{"formula": "half-Heusler ZrRuTe", "xc": "DFT-LDA", "remark": "doubtful", "electron effective mass [mₑ]": 0.40}
{"formula": "GaAl2B2N5", "sg": "Cm", "xc": "r²SCAN+D3(BJ)-ATM", "remark": "doubtful", "electron effective mass [mₑ]": 0.43}
{"formula": "CaZn5Te6", "sg": "P3m1", "xc": "EV93", "electron effective mass [mₑ]": 0.15}
{"formula": "BeHgZnTe3", "sg": "Imm2", "xc": "DFT-LDA", "electron effective mass [mₑ]": 0.08}
{"formula": "Ca2GeS3", "sg": "P-3m1", "xc": "HSE", "electron effective mass [mₑ]": 0.34}
{"formula": "In4Al3As2P5", "sg": "R3m", "xc": "vdW-DF", "electron effective mass [mₑ]": 0.10}
{"formula": "AlPOS3", "sg": "P1", "xc": "GGA-PBEsol", "remark": "doubtful", "electron effective mass [mₑ]": 0.84}
{"formula": "Na2NiPd2Se4", "sg": "Fmmm", "xc": "HSE", "electron effective mass [mₑ]": 0.38}
{"formula": "In3Y2SbTe6", "sg": "Cm", "xc": "r²SCAN", "electron effective mass [mₑ]": 0.36}
{"formula": "LaAs2O4Br", "sg": "P4/mmm", "xc": "DFT-LDA", "electron effective mass [mₑ]": 0.17}
{"formula": "Be3CdSeTe3", "sg": "R3m", "xc": "r²SCAN+rVV10", "electron effective mass [mₑ]": 0.37}
{"formula": "GeSi6C7", "sg": "I-4m2", "xc": "rev-vdW-DF2", "remark": "doubtful", "electron effective mass [mₑ]": 0.33}